First-principles data

Within harmonic transition-state theory on r2SCAN+rVV10//rev-vdW-DF2, surface decomposition of AlH(CH3)2I* to Al(CH3)2I* + H* on the Al termination of θ-CuAl2(001) (remark: the same calculation in rev-vdW-DF2 missed its lab check on barriers) is found to have a log10 of the forward rate constant in s⁻¹ (200 °C) of 8.6, a log10 of the forward rate constant in s⁻¹ (300 °C) of 9.3, a log10 of the forward rate constant in s⁻¹ (400 °C) of 9.7 and a log10 of the backward rate constant in s⁻¹ (300 °C, per site at unit coverages) of 10.5. the reaction Ru(chd)(CO)3* → Ru(chd)(CO)2* + CO* on Ru(0001) precovered with 7.5 H per nm² (1.59 nm² cell, chd: 1,3-cyclohexadiene) was studied in harmonic transition-state theory on r2SCAN+rVV10//rev-vdW-DF2 (remark: the same calculation in rev-vdW-DF2 missed its lab check on clean surfaces' barriers; may be too fast, as any rise to the separated fragments isn't counted), where its log10 of the forward rate constant in s⁻¹ (200 °C) equals 11.5, its log10 of the forward rate constant in s⁻¹ (300 °C) equals 11.8, its log10 of the forward rate constant in s⁻¹ (400 °C) equals 12.0 and its log10 of the reaction probability per collision from the gas (300 °C, if the layer doesn't block it) equals 0.0. Within harmonic transition-state theory on RPBE//rev-vdW-DF2, the reaction SiH2OC(CH3)(CHC(CH3)(O))* → SiHOC(CH3)(CHC(CH3)(O))* + H* on Ru/Si-terminated CsCl-type RuSi(110) is found to have a log10 of the forward rate constant in s⁻¹ (200 °C) of 8.8, a log10 of the forward rate constant in s⁻¹ (300 °C) of 9.6, a log10 of the forward rate constant in s⁻¹ (400 °C) of 10.2 and a log10 of the backward rate constant in s⁻¹ (300 °C, per site at unit coverages) of 10.7. H loss from SiH3N(CH3)2* to give SiH2N(CH3)2* and H* on Si-terminated C49-TiSi2(021) (a axis shortest, b axis longest) was studied in harmonic transition-state theory on r2SCAN+rVV10//rev-vdW-DF2 (remark: the same calculation in rev-vdW-DF2 missed its lab check on barriers; the surface itself rearranges), where its log10 of the forward rate constant in s⁻¹ (200 °C) equals 12.7, its log10 of the forward rate constant in s⁻¹ (300 °C) equals 12.8, its log10 of the forward rate constant in s⁻¹ (400 °C) equals 12.9, its log10 of the backward rate constant in s⁻¹ (300 °C, per site at unit coverages) equals 8.6 and its log10 of the reaction probability per collision from the gas (300 °C) equals 0.0.